Q: What does r2SCAN+rVV10 and r2SCAN give for C18H12N6O4Zn (space group C2)?
A: The dominant Raman mode frequency is 1397 cm-1, the percent of the area under the Raman spectrum due to the strongest band is 13, the scattering efficiency per unit path length and solid angle of the strongest Raman peak is 190 ×10⁻⁹ per cm per sr, the sum of the scattering efficiencies of all Raman lines is 1500 ×10⁻⁹ per cm per sr and the Tr(ε_∞)/3 is 2.87.

Task: estimate the r2SCAN + spin-orbit coupling result for n-type carriers in SrGaAlSe4 (space group P4/nbm).
Answer: Seebeck coefficient α for a doping density of 1e+18/cm³ at 900 K -518 μV K⁻¹, Seebeck coefficient α for a doping density of 1e+19/cm³ at 900 K -324 μV K⁻¹ and Seebeck coefficient α for a doping density of 1e+20/cm³ at 900 K -158 μV K⁻¹

Q: What does r²SCAN give for KCrSnS4 (space group Pm)?
A: The rms displacement of K along the a axis at 298 K is 0.245 Å, the rms displacement of K along the b axis at 298 K is 0.131 Å, the rms thermal displacement of K atoms parallel to c at 298 K is 0.137 Å, the rms displacement of Cr along the a axis at 298 K is 0.077 Å, the rms displacement of Cr along the b axis at 298 K is 0.076 Å and the rms thermal displacement of Cr atoms parallel to c at 298 K is 0.105 Å.

Q: What does r²SCAN give for Ca4Hf4O11 (space group Pm) (temperature: 600 K)?
A: The κ_L,a is 2.2 W/m·K, the phonon thermal conductivity along b is 1.8 W/m·K and the κ_ph ∥ c is 2.1 W/m·K.